{"formula": "GeSi2P4", "sg": "P21/m", "xc": "PET-OMat-S (machine-learned potential)", "remark": "without LO-TO splitting", "ω_max(Γ) [cm⁻¹]": 508}
{"formula": "SiGeO4", "sg": "Cmmm", "xc": "GW (G0W0@LDA)", "theoretical E_g [eV]": 5.04}
{"formula": "FeSbO4", "sg": "Cmmm", "xc": "GGA-PBEsol", "largest single-site spin moment (m_max) [Bohr magnetons]": 3.691}
{"formula": "MoTe2", "case": "nanosheet, biaxially strained in plane by +1.2%", "xc": "Stillinger-Weber (force field)", "remark": "without LO-TO splitting", "ω_max(Γ) [cm⁻¹]": 332}
{"formula": "WMo2VS8", "sg": "P3m1", "xc": "PBE+D3(BJ)", "cell volume per atom [Å³/atom]": 17.1}
{"formula": "Ni2CoHf3P3", "sg": "Amm2", "xc": "GGA-PBEsol", "remark": "doubtful: it includes the strain energy of another functional's geometry", "formation energy per atom [eV/atom]": -1.11}
{"formula": "TiSi", "sg": "Cmmm", "case": "-0.5% biaxial strain parallel to (010)", "xc": "GGA-PBE", "cell volume per atom [Å³/atom]": 14.7}
{"formula": "AlGaScInO6", "sg": "R3", "xc": "GGA-PBE", "theoretical E_g [eV]": 2.79}